When a (112)-oriented surface of Ba₂O(SO₄) (I4/mcm, No. 140) is calculated with r2SCAN, the surface formation energy is 0.2 J m⁻².

We ran r2SCAN on a (212)-oriented surface of FeGa₃ (P4₂/mnm, No. 136) (treated as non-magnetic) (remark: may be polar) and found that its surface formation energy is 1.5 J m⁻².

We ran r2SCAN+D4 on a (201)-oriented surface of C₂ONSF (Pca2₁, No. 29) and found that its surface formation energy is 0.1 J m⁻².

We ran r2SCAN+rVV10 on a (001)-oriented surface of Li₂CaSiO₄ (I4̄2m, No. 121) and found that its surface formation energy is 1.2 J m⁻².